First-principles data

compound; symmetry; theory; ⟨V_Bader⟩(K) [Å3]; ⟨V_Bader⟩(In) [Å3]; ⟨V_Bader⟩(S) [Å3]; ⟨V_Bader⟩(Cl) [Å3]
In4KS5Cl; P2_1/m, #11; r2SCAN; 20.9; 18.3; 28.9; 29.4